Relaxed structures from a DFT study of Pd on Ir's site at the 1/2⟨110⟩ edge dislocation in Ir (Fm-3m)

They can include metastable forms and reference structures, such as a clean host or a free molecule. Learned potentials proposed many of the starting structures, and made any amorphous part.

The defect in the dipole's cell (Ir743Pd), relaxed in PBEsol with the first 506 atoms held:
744
Lattice="42.242 0 0 0.0701 26.5451 2.3458 0 0 9.383" pbc="T T T"
Ir 2.668 1.22 0.73
Ir 16.853 1.278 0.72
Ir 5.489 1.352 0.706
Ir 8.315 1.439 0.677
Ir 11.181 1.449 0.669
Ir 14.026 1.4 0.69
Ir 28.224 7.383 0.734
Ir 30.926 7.353 0.733
Ir 33.63 7.372 0.733
Ir 36.332 7.435 0.734
Ir 25.526 7.457 0.736
Ir 39.026 7.532 0.736
Ir 22.84 7.565 0.741
Ir 41.702 7.654 0.747
Ir 36.507 0.834 0.788
Ir 39.303 0.955 0.769
Ir 42.103 1.085 0.75
Ir 20.177 7.7 0.76
Ir 2.107 7.796 0.775
Ir 17.555 7.863 0.803
Ir 4.707 7.96 0.83
Ir 7.276 8.044 0.896
Ir 9.841 8.022 0.949
Ir 12.414 8.031 0.931
Ir 14.977 8.009 0.867
Ir 6.8 3.602 1.431
Ir 9.733 3.622 1.377
Ir 12.665 3.618 1.392
Ir 37.836 3.08 1.538
Ir 21.181 3.238 1.515
Ir 40.616 3.198 1.523
Ir 1.162 3.329 1.503
Ir 18.383 3.382 1.49
Ir 3.962 3.468 1.474
Ir 15.565 3.534 1.456
Ir 26.924 9.634 1.507
Ir 29.598 9.582 1.502
Ir 32.273 9.576 1.502
Ir 34.949 9.616 1.505
Ir 24.257 9.728 1.515
Ir 37.622 9.698 1.511
Ir 40.283 9.813 1.522
Ir 0.686 9.95 1.541
Ir 21.604 9.854 1.529
Ir 40.096 16.521 1.542
Ir 35.063 2.984 1.55
Ir 18.97 10.005 1.554
Ir 3.313 10.1 1.57
Ir 5.931 10.223 1.606
Ir 13.737 10.248 1.623
Ir 16.351 10.158 1.589
Ir 8.541 10.271 1.633
Ir 11.137 10.272 1.638
Ir 0.492 16.664 1.564
Ir 3.149 16.787 1.577
Ir 16.514 16.827 1.579
Ir 5.818 16.881 1.584
Ir 8.494 16.936 1.588
Ir 11.169 16.945 1.59
Ir 13.844 16.908 1.586
Ir 8.284 5.759 2.011
Ir 11.192 5.761 1.983
Ir 14.15 5.728 2.069
Ir 17.116 5.632 2.23
Ir 5.264 5.703 2.182
Ir 30.916 5.138 2.314
Ir 25.435 5.249 2.306
Ir 28.178 5.171 2.312
Ir 33.652 5.159 2.313
Ir 36.393 5.227 2.308
Ir 39.138 5.327 2.3
Ir 22.684 5.359 2.296
Ir 41.892 5.447 2.288
Ir 19.923 5.49 2.277
Ir 2.424 5.579 2.26
Ir 36.253 11.873 2.282
Ir 38.904 11.98 2.296
Ir 41.544 12.115 2.315
Ir 20.355 12.164 2.323
Ir 1.937 12.261 2.339
Ir 38.68 18.671 2.3
Ir 41.312 18.822 2.337
Ir 40.864 25.39 2.347
Ir 1.424 25.523 2.329
Ir 4.221 25.648 2.309
Ir 7.017 25.749 2.291
Ir 15.44 25.696 2.301
Ir 9.823 25.798 2.282
Ir 12.638 25.779 2.285
Ir 17.726 12.317 2.352
Ir 4.569 12.395 2.368
Ir 15.094 12.433 2.383
Ir 7.204 12.476 2.398
Ir 9.835 12.503 2.415
Ir 12.462 12.49 2.409
Ir 1.739 18.95 2.353
Ir 4.428 19.056 2.357
Ir 7.128 19.131 2.358
Ir 15.235 19.091 2.356
Ir 9.832 19.166 2.358
Ir 12.534 19.152 2.358
Ir 38.052 25.254 2.368
Ir 6.901 1.404 3.036
Ir 12.611 1.437 3.022
Ir 9.741 1.451 3.015
Ir 37.904 0.892 3.124
Ir 40.702 1.019 3.105
Ir 1.263 1.153 3.086
Ir 18.266 1.205 3.077
Ir 4.078 1.289 3.065
Ir 15.44 1.345 3.052
Ir 26.874 7.415 3.08
Ir 29.575 7.362 3.079
Ir 32.278 7.357 3.079
Ir 34.981 7.399 3.079
Ir 24.181 7.507 3.083
Ir 37.68 7.48 3.08
Ir 21.505 7.63 3.094
Ir 40.367 7.59 3.086
Ir 0.788 7.722 3.104
Ir 18.86 7.777 3.123
Ir 3.413 7.877 3.145
Ir 37.529 14.145 3.074
Ir 40.161 14.284 3.102
Ir 0.554 14.429 3.126
Ir 19.109 14.479 3.132
Ir 3.196 14.561 3.144
Ir 16.465 14.604 3.149
Ir 0.226 21.094 3.146
Ir 2.979 21.211 3.135
Ir 5.723 21.307 3.128
Ir 13.938 21.339 3.125
Ir 16.682 21.254 3.132
Ir 8.463 21.368 3.123
Ir 11.2 21.38 3.123
Ir 16.264 7.949 3.179
Ir 5.994 8.019 3.209
Ir 13.695 8.034 3.247
Ir 5.849 14.661 3.157
Ir 8.505 14.715 3.168
Ir 11.159 14.723 3.171
Ir 13.813 14.687 3.163
Ir 39.701 20.963 3.17
Ir 8.557 8.041 3.273
Ir 11.129 8.018 3.297
Ir 8.262 3.624 3.741
Ir 11.193 3.619 3.722
Ir 19.783 3.308 3.849
Ir 2.56 3.398 3.836
Ir 5.374 3.54 3.803
Ir 16.979 3.456 3.82
Ir 14.134 3.597 3.773
Ir 28.261 9.602 3.85
Ir 30.936 9.573 3.847
Ir 33.611 9.59 3.849
Ir 36.449 3.028 3.89
Ir 39.225 3.137 3.877
Ir 42.009 3.262 3.859
Ir 25.59 9.676 3.856
Ir 36.286 9.652 3.853
Ir 22.928 9.787 3.867
Ir 38.954 9.752 3.861
Ir 20.285 9.927 3.886
Ir 41.608 9.879 3.876
Ir 2.001 10.024 3.9
Ir 17.659 10.085 3.916
Ir 4.623 10.17 3.934
Ir 38.783 16.446 3.872
Ir 41.413 16.594 3.9
Ir 1.818 16.728 3.917
Ir 4.482 16.838 3.927
Ir 17.845 16.773 3.92
Ir 7.156 16.914 3.933
Ir 9.832 16.946 3.935
Ir 12.507 16.933 3.934
Ir 15.18 16.873 3.929
Ir 40.962 23.214 3.93
Ir 1.507 23.342 3.911
Ir 4.286 23.459 3.897
Ir 7.058 23.548 3.886
Ir 15.374 23.501 3.892
Ir 9.83 23.593 3.882
Ir 12.601 23.575 3.884
Ir 15.043 10.213 3.953
Ir 7.238 10.257 3.968
Ir 9.84 10.274 3.984
Ir 12.435 10.265 3.979
Ir 9.744 5.763 4.33
Ir 6.777 5.737 4.43
Ir 12.648 5.752 4.35
Ir 15.676 5.691 4.517
Ir 24.061 5.301 4.647
Ir 37.765 5.274 4.65
Ir 21.305 5.423 4.634
Ir 40.514 5.385 4.641
Ir 1.031 5.513 4.623
Ir 3.833 5.646 4.58
Ir 18.526 5.561 4.604
Ir 34.925 11.836 4.621
Ir 37.58 11.921 4.634
Ir 5.619 25.703 4.646
Ir 14.04 25.745 4.637
Ir 8.418 25.781 4.63
Ir 11.232 25.798 4.628
Ir 29.547 5.148 4.66
Ir 32.284 5.142 4.66
Ir 26.807 5.205 4.655
Ir 35.022 5.188 4.657
Ir 40.225 12.045 4.651
Ir 0.62 12.187 4.672
Ir 19.04 12.241 4.683
Ir 3.253 12.332 4.699
Ir 5.886 12.443 4.729
Ir 16.41 12.382 4.713
Ir 13.778 12.468 4.744
Ir 39.99 18.75 4.668
Ir 0.401 18.888 4.692
Ir 3.081 19.006 4.701
Ir 16.582 19.046 4.701
Ir 5.777 19.098 4.703
Ir 13.885 19.127 4.703
Ir 8.48 19.154 4.704
Ir 11.183 19.165 4.704
Ir 39.46 25.323 4.703
Ir 42.266 25.457 4.684
Ir 2.823 25.587 4.665
Ir 16.84 25.638 4.656
Ir 8.52 12.495 4.755
Ir 11.148 12.501 4.761
Ir 42.103 1.085 5.442
Ir 2.668 1.22 5.422
Ir 16.853 1.279 5.411
Ir 5.489 1.353 5.398
Ir 8.315 1.439 5.369
Ir 11.181 1.449 5.36
Ir 14.027 1.4 5.381
Ir 28.224 7.383 5.425
Ir 30.926 7.353 5.424
Ir 33.63 7.372 5.425
Ir 36.332 7.435 5.425
Ir 25.526 7.457 5.427
Ir 39.026 7.532 5.428
Ir 22.84 7.565 5.433
Ir 41.702 7.653 5.439
Ir 38.845 14.211 5.434
Ir 36.507 0.834 5.479
Ir 39.303 0.955 5.46
Ir 20.177 7.7 5.451
Ir 2.107 7.796 5.467
Ir 17.555 7.863 5.494
Ir 4.706 7.96 5.521
Ir 41.478 14.357 5.46
Ir 1.874 14.498 5.481
Ir 17.789 14.546 5.487
Ir 4.521 14.617 5.497
Ir 7.177 14.694 5.509
Ir 9.832 14.725 5.517
Ir 12.485 14.711 5.514
Ir 15.139 14.652 5.502
Ir 41.089 21.03 5.501
Ir 1.604 21.155 5.486
Ir 4.352 21.263 5.477
Ir 7.094 21.343 5.471
Ir 15.309 21.3 5.474
Ir 9.832 21.38 5.468
Ir 12.568 21.366 5.469
Ir 7.276 8.044 5.588
Ir 9.841 8.022 5.641
Ir 12.414 8.031 5.622
Ir 14.977 8.009 5.559
Ir 15.564 3.534 6.148
Ir 6.8 3.602 6.122
Ir 9.733 3.622 6.068
Ir 12.665 3.618 6.084
Ir 35.063 2.984 6.241
Ir 37.836 3.08 6.229
Ir 21.181 3.238 6.207
Ir 40.616 3.198 6.214
Ir 1.162 3.329 6.194
Ir 18.384 3.381 6.181
Ir 3.962 3.468 6.166
Ir 26.924 9.634 6.198
Ir 29.598 9.582 6.194
Ir 32.273 9.576 6.193
Ir 34.949 9.616 6.197
Ir 24.257 9.728 6.206
Ir 37.622 9.698 6.203
Ir 40.283 9.813 6.213
Ir 0.686 9.95 6.232
Ir 21.604 9.854 6.221
Ir 18.97 10.005 6.245
Ir 40.096 16.521 6.234
Ir 2.897 23.403 6.249
Ir 16.763 23.449 6.244
Ir 5.673 23.508 6.236
Ir 13.988 23.544 6.232
Ir 8.444 23.577 6.229
Ir 11.215 23.592 6.228
Ir 3.313 10.1 6.262
Ir 5.931 10.223 6.298
Ir 13.737 10.248 6.314
Ir 16.351 10.158 6.28
Ir 8.541 10.271 6.324
Ir 11.137 10.272 6.33
Ir 0.492 16.664 6.256
Ir 3.149 16.787 6.269
Ir 16.514 16.827 6.271
Ir 5.818 16.881 6.276
Ir 8.494 16.936 6.28
Ir 11.169 16.945 6.281
Ir 13.844 16.908 6.277
Ir 39.565 23.145 6.288
Ir 0.115 23.28 6.266
Ir 8.284 5.759 6.702
Ir 11.192 5.761 6.675
Ir 14.15 5.728 6.76
Ir 17.116 5.632 6.922
Ir 5.264 5.703 6.873
Ir 30.916 5.138 7.006
Ir 25.435 5.249 6.998
Ir 28.178 5.17 7.004
Ir 33.652 5.159 7.005
Ir 36.393 5.227 7
Ir 39.138 5.327 6.992
Ir 22.684 5.359 6.987
Ir 41.892 5.447 6.98
Ir 19.923 5.49 6.968
Ir 2.424 5.579 6.952
Ir 36.253 11.873 6.973
Ir 38.904 11.98 6.988
Ir 41.544 12.115 7.006
Ir 20.355 12.164 7.015
Ir 1.936 12.261 7.031
Ir 17.726 12.317 7.043
Ir 38.68 18.671 6.992
Ir 41.312 18.822 7.029
Ir 1.739 18.95 7.044
Ir 4.428 19.056 7.048
Ir 7.128 19.131 7.049
Ir 15.235 19.091 7.048
Ir 9.832 19.166 7.05
Ir 12.534 19.152 7.049
Ir 40.864 25.39 7.039
Ir 1.424 25.523 7.02
Ir 4.221 25.648 7.001
Ir 7.017 25.749 6.983
Ir 15.441 25.696 6.992
Ir 9.823 25.798 6.973
Ir 12.638 25.779 6.977
Ir 4.569 12.395 7.059
Ir 15.094 12.433 7.075
Ir 7.204 12.476 7.089
Ir 9.835 12.503 7.106
Ir 12.462 12.49 7.101
Ir 38.052 25.254 7.06
Ir 15.44 1.345 7.743
Ir 6.901 1.405 7.728
Ir 12.611 1.437 7.714
Ir 9.741 1.451 7.706
Ir 37.904 0.892 7.816
Ir 40.702 1.019 7.797
Ir 1.264 1.153 7.778
Ir 18.266 1.205 7.769
Ir 4.078 1.289 7.756
Ir 26.874 7.415 7.772
Ir 29.575 7.362 7.77
Ir 32.278 7.357 7.77
Ir 34.981 7.399 7.771
Ir 24.181 7.507 7.775
Ir 37.68 7.48 7.772
Ir 21.505 7.63 7.786
Ir 40.367 7.59 7.777
Ir 0.788 7.722 7.796
Ir 18.86 7.777 7.815
Ir 3.413 7.877 7.837
Ir 37.529 14.145 7.766
Ir 40.161 14.284 7.794
Ir 0.554 14.429 7.817
Ir 19.109 14.479 7.824
Ir 3.196 14.561 7.835
Ir 16.465 14.604 7.841
Ir 5.849 14.661 7.849
Ir 0.226 21.094 7.838
Ir 2.979 21.211 7.827
Ir 5.723 21.307 7.819
Ir 13.938 21.339 7.817
Ir 16.682 21.254 7.824
Ir 8.463 21.368 7.815
Ir 11.2 21.38 7.814
Ir 16.264 7.949 7.87
Ir 5.994 8.019 7.9
Ir 13.695 8.034 7.938
Ir 8.505 14.715 7.86
Ir 11.159 14.723 7.863
Ir 13.813 14.687 7.855
Ir 39.701 20.963 7.862
Ir 8.558 8.041 7.964
Ir 11.129 8.018 7.988
Ir 8.262 3.625 8.433
Ir 11.194 3.619 8.413
Ir 19.783 3.308 8.541
Ir 2.56 3.398 8.527
Ir 5.374 3.54 8.494
Ir 16.979 3.456 8.511
Ir 14.134 3.597 8.465
Ir 28.261 9.602 8.542
Ir 30.935 9.573 8.539
Ir 33.611 9.59 8.54
Ir 25.59 9.676 8.547
Ir 36.286 9.652 8.545
Ir 36.449 3.028 8.582
Ir 39.225 3.137 8.568
Ir 42.009 3.262 8.551
Ir 22.928 9.787 8.558
Ir 38.954 9.752 8.553
Ir 20.285 9.927 8.577
Ir 41.608 9.879 8.567
Ir 2.001 10.024 8.591
Ir 17.659 10.085 8.608
Ir 4.623 10.17 8.625
Ir 15.043 10.213 8.644
Ir 38.783 16.446 8.564
Ir 41.413 16.594 8.592
Ir 1.818 16.728 8.609
Ir 4.482 16.838 8.619
Ir 17.845 16.773 8.612
Ir 7.156 16.914 8.624
Ir 9.832 16.946 8.627
Ir 12.507 16.933 8.625
Ir 15.18 16.873 8.62
Ir 40.962 23.214 8.622
Ir 1.507 23.342 8.603
Ir 4.286 23.459 8.588
Ir 7.058 23.548 8.577
Ir 15.374 23.501 8.583
Ir 9.83 23.593 8.574
Ir 12.601 23.575 8.575
Ir 7.238 10.257 8.659
Ir 9.84 10.274 8.675
Ir 12.435 10.265 8.671
Ir 9.744 5.764 9.022
Ir 12.648 5.752 9.041
Ir 6.776 5.737 9.122
Ir 15.676 5.691 9.209
Ir 26.807 5.205 9.347
Ir 35.022 5.188 9.348
Ir 24.061 5.301 9.339
Ir 37.765 5.274 9.342
Ir 21.305 5.423 9.326
Ir 40.515 5.385 9.332
Ir 1.031 5.513 9.315
Ir 3.833 5.646 9.271
Ir 18.526 5.561 9.295
Ir 34.925 11.836 9.313
Ir 37.58 11.921 9.326
Ir 40.225 12.045 9.342
Ir 16.84 25.638 9.348
Ir 5.619 25.703 9.337
Ir 14.04 25.745 9.329
Ir 8.418 25.781 9.322
Ir 11.232 25.798 9.319
Ir 29.547 5.148 9.351
Ir 32.284 5.142 9.352
Ir 0.62 12.187 9.363
Ir 19.04 12.241 9.374
Ir 3.253 12.332 9.39
Ir 5.886 12.443 9.421
Ir 16.41 12.382 9.404
Ir 8.52 12.495 9.446
Ir 13.777 12.468 9.436
Ir 39.99 18.75 9.36
Ir 0.401 18.888 9.384
Ir 3.081 19.006 9.393
Ir 16.582 19.046 9.392
Ir 5.777 19.098 9.395
Ir 13.885 19.127 9.395
Ir 8.48 19.154 9.395
Ir 11.183 19.165 9.395
Ir 39.46 25.323 9.395
Ir 42.266 25.457 9.375
Ir 2.823 25.587 9.356
Ir 11.148 12.501 9.452
Ir 38.845 14.211 10.126
Ir 41.478 14.357 10.152
Ir 1.874 14.498 10.172
Ir 17.789 14.546 10.179
Ir 4.521 14.617 10.188
Ir 7.177 14.694 10.201
Ir 9.832 14.725 10.209
Ir 12.485 14.711 10.206
Ir 15.139 14.652 10.194
Ir 41.089 21.03 10.192
Ir 1.604 21.155 10.178
Ir 4.352 21.263 10.168
Ir 7.094 21.343 10.162
Ir 15.309 21.3 10.166
Ir 9.832 21.38 10.16
Ir 12.568 21.366 10.161
Ir 2.897 23.403 10.941
Ir 16.763 23.449 10.936
Ir 5.673 23.508 10.928
Ir 13.988 23.544 10.924
Ir 8.444 23.577 10.92
Ir 11.215 23.592 10.92
Ir 39.565 23.145 10.979
Ir 0.115 23.28 10.957
Ir 19.672 1.135 0.742
Ir 30.892 0.714 0.805
Ir 28.086 0.752 0.798
Ir 33.709 0.751 0.804
Ir 25.286 0.861 0.779
Ir 22.482 0.994 0.76
Ir 26.749 3 1.545
Ir 23.969 3.109 1.532
Ir 29.659 16.246 1.458
Ir 32.253 16.245 1.456
Ir 27.051 16.287 1.481
Ir 34.857 16.271 1.475
Ir 24.439 16.416 1.519
Ir 37.473 16.372 1.509
Ir 21.814 16.569 1.549
Ir 29.52 2.934 1.552
Ir 32.289 2.928 1.554
Ir 19.173 16.711 1.568
Ir 30.96 18.512 2.142
Ir 28.404 18.453 2.186
Ir 33.53 18.47 2.178
Ir 36.095 18.517 2.242
Ir 28.288 11.822 2.273
Ir 30.943 11.794 2.266
Ir 33.597 11.81 2.271
Ir 25.635 11.899 2.286
Ir 22.99 12.018 2.302
Ir 25.843 18.562 2.262
Ir 23.242 18.722 2.313
Ir 20.599 18.868 2.341
Ir 21.043 25.438 2.339
Ir 18.239 25.574 2.321
Ir 17.927 18.994 2.353
Ir 26.689 25.149 2.382
Ir 29.514 25.057 2.409
Ir 32.404 25.074 2.417
Ir 35.233 25.136 2.394
Ir 23.856 25.295 2.358
Ir 29.636 14.021 3.027
Ir 32.263 14.017 3.025
Ir 34.895 14.052 3.045
Ir 29.487 0.724 3.149
Ir 26.687 0.801 3.135
Ir 35.11 0.789 3.143
Ir 23.887 0.923 3.115
Ir 21.078 1.065 3.098
Ir 27.004 14.072 3.052
Ir 24.372 14.181 3.082
Ir 21.743 14.331 3.11
Ir 19.431 21.141 3.141
Ir 32.297 0.719 3.15
Ir 36.866 20.837 3.237
Ir 24.935 20.86 3.191
Ir 22.176 21.009 3.159
Pd 27.951 20.771 3.365
Ir 33.905 20.768 3.396
Ir 31.024 20.756 3.454
Ir 30.956 16.243 3.801
Ir 25.744 16.34 3.846
Ir 28.359 16.265 3.813
Ir 33.553 16.251 3.808
Ir 36.164 16.312 3.837
Ir 30.904 2.923 3.899
Ir 28.134 2.961 3.894
Ir 33.677 2.952 3.898
Ir 25.361 3.05 3.884
Ir 22.576 3.173 3.87
Ir 23.128 16.492 3.881
Ir 20.497 16.642 3.905
Ir 23.731 23.12 3.944
Ir 20.936 23.263 3.923
Ir 18.151 23.391 3.905
Ir 35.339 22.946 3.997
Ir 26.531 22.97 3.983
Ir 38.167 23.075 3.956
Ir 29.534 22.891 4.054
Ir 32.447 22.901 4.051
Ir 29.677 18.503 4.5
Ir 32.248 18.484 4.499
Ir 29.616 11.802 4.614
Ir 32.269 11.796 4.613
Ir 26.961 11.854 4.625
Ir 24.311 11.954 4.639
Ir 27.113 18.473 4.582
Ir 34.811 18.479 4.555
Ir 24.546 18.639 4.631
Ir 37.383 18.587 4.618
Ir 21.671 12.089 4.658
Ir 21.924 18.797 4.677
Ir 19.265 18.933 4.695
Ir 28.103 25.081 4.74
Ir 25.272 25.218 4.715
Ir 36.644 25.191 4.726
Ir 22.446 25.369 4.695
Ir 19.641 25.507 4.676
Ir 30.958 25.058 4.764
Ir 33.825 25.099 4.756
Ir 19.673 1.134 5.434
Ir 28.32 14.04 5.382
Ir 30.949 14.014 5.369
Ir 33.578 14.028 5.378
Ir 25.687 14.118 5.413
Ir 36.212 14.091 5.405
Ir 23.057 14.256 5.443
Ir 30.894 0.714 5.498
Ir 33.708 0.75 5.494
Ir 28.086 0.751 5.49
Ir 25.287 0.859 5.471
Ir 22.483 0.994 5.452
Ir 20.427 14.407 5.468
Ir 23.58 20.939 5.524
Ir 38.299 20.896 5.537
Ir 20.804 21.077 5.493
Ir 18.053 21.2 5.482
Ir 26.411 20.796 5.628
Ir 35.4 20.795 5.66
Ir 29.546 20.752 5.813
Ir 32.422 20.751 5.796
Ir 29.659 16.249 6.15
Ir 32.252 16.243 6.148
Ir 29.519 2.934 6.243
Ir 32.289 2.928 6.244
Ir 26.749 3 6.236
Ir 23.97 3.109 6.223
Ir 27.053 16.291 6.174
Ir 34.858 16.271 6.167
Ir 24.437 16.411 6.211
Ir 37.473 16.373 6.201
Ir 21.814 16.568 6.241
Ir 19.173 16.711 6.259
Ir 27.993 22.87 6.334
Ir 25.138 23.042 6.306
Ir 36.762 23.006 6.319
Ir 22.334 23.192 6.278
Ir 19.543 23.328 6.259
Ir 30.978 22.899 6.404
Ir 33.898 22.904 6.374
Ir 30.963 18.496 6.838
Ir 28.397 18.488 6.874
Ir 33.529 18.469 6.87
Ir 36.094 18.518 6.933
Ir 28.288 11.822 6.965
Ir 30.942 11.794 6.958
Ir 33.597 11.81 6.962
Ir 25.635 11.899 6.978
Ir 22.99 12.018 6.993
Ir 25.831 18.545 6.951
Ir 23.238 18.719 7.004
Ir 20.598 18.867 7.033
Ir 17.926 18.993 7.044
Ir 21.043 25.438 7.03
Ir 18.239 25.574 7.012
Ir 26.693 25.147 7.069
Ir 29.518 25.06 7.101
Ir 32.403 25.074 7.112
Ir 35.234 25.136 7.087
Ir 23.857 25.294 7.051
Ir 29.636 14.023 7.718
Ir 32.263 14.016 7.717
Ir 27.004 14.075 7.741
Ir 34.895 14.052 7.736
Ir 29.488 0.726 7.84
Ir 32.304 0.725 7.844
Ir 26.686 0.802 7.826
Ir 35.109 0.788 7.834
Ir 23.885 0.925 7.807
Ir 21.079 1.063 7.789
Ir 24.372 14.181 7.775
Ir 21.743 14.331 7.802
Ir 19.431 21.141 7.833
Ir 36.875 20.836 7.925
Ir 24.97 20.867 7.885
Ir 22.181 21.008 7.85
Ir 28.02 20.774 8.101
Ir 30.977 20.757 8.145
Ir 33.9 20.766 8.092
Ir 30.955 16.243 8.492
Ir 33.554 16.249 8.5
Ir 25.746 16.342 8.539
Ir 28.359 16.261 8.504
Ir 36.165 16.312 8.529
Ir 30.904 2.923 8.59
Ir 28.134 2.961 8.587
Ir 33.676 2.951 8.59
Ir 25.361 3.051 8.576
Ir 22.576 3.173 8.561
Ir 23.128 16.492 8.573
Ir 20.496 16.643 8.598
Ir 23.73 23.121 8.638
Ir 38.166 23.076 8.648
Ir 20.937 23.263 8.614
Ir 18.151 23.391 8.596
Ir 29.498 22.886 8.745
Ir 32.437 22.898 8.743
Ir 35.342 22.943 8.686
Ir 26.557 22.952 8.661
Ir 29.675 18.498 9.198
Ir 32.249 18.481 9.19
Ir 34.811 18.478 9.246
Ir 29.616 11.803 9.306
Ir 32.27 11.794 9.304
Ir 26.961 11.854 9.317
Ir 24.311 11.953 9.33
Ir 21.672 12.09 9.349
Ir 27.117 18.493 9.262
Ir 24.544 18.637 9.327
Ir 37.383 18.587 9.31
Ir 21.924 18.798 9.368
Ir 19.265 18.933 9.386
Ir 28.102 25.091 9.433
Ir 33.821 25.095 9.445
Ir 25.274 25.217 9.404
Ir 36.644 25.191 9.418
Ir 22.449 25.367 9.386
Ir 19.64 25.507 9.367
Ir 30.963 25.064 9.456
Ir 28.32 14.04 10.074
Ir 30.948 14.017 10.061
Ir 33.577 14.028 10.07
Ir 25.688 14.118 10.105
Ir 36.212 14.091 10.096
Ir 23.058 14.257 10.135
Ir 20.427 14.407 10.159
Ir 23.577 20.942 10.21
Ir 38.297 20.897 10.231
Ir 20.803 21.077 10.184
Ir 18.051 21.2 10.173
Ir 26.372 20.796 10.267
Ir 35.405 20.794 10.347
Ir 29.556 20.764 10.489
Ir 32.419 20.756 10.473
Ir 27.985 22.903 11.02
Ir 25.152 23.043 11.003
Ir 36.76 23.007 11.011
Ir 22.332 23.192 10.97
Ir 19.542 23.328 10.95
Ir 30.972 22.898 11.105
Ir 33.901 22.904 11.062
